{"compound": "In₂GaAlSb₃As", "space_group": "Pmm2, no. 25", "method": "HSE03", "remark": "doubtful: it includes the strain energy of another functional's geometry", "ΔH_mix relative to In₂GaAlSb₄ (Pmm2) and In₂GaAlAs₄ (Pmm2) [meV per atom]": 24.10}